First-principles data

HSE gives the (10-10) surface of Pt5Ni (P-62m) (4.1 Å film) (remark: doubtful: it includes the strain energy of another functional's geometry) a surface energy σ of 1.87 J m⁻².

r²SCAN predicts that CoPt3Si8Ti2W2 (#12) (remark: doubtful: the cell and its end members may not have kept one structure) has an energy of mixing ΔE_mix (reference states: TiWPt2Si4 and TiWCo2Si4, both in space group P2/m) of -1.401 meV atom⁻¹.

r²SCAN gives a neutral P vacancy defect (v(P)) (site 2 of 2) in Al2As3Ga3P2 (#8) (30-atom cell) a calculated largest energy gap near the Fermi level of 0.628 eV and a calculated occupied-unoccupied gap of 0.000 eV.

HSE gives a (11-20)-oriented ordered GeSe0.5Te0.5 surface (#160) (4.1 Å film) a ⟨dNN⟩ of 2.621 Å, a distance between the top and bottom atomic planes of the slab of 2.011 Å and a shortest interatomic contact of 2.552 Å.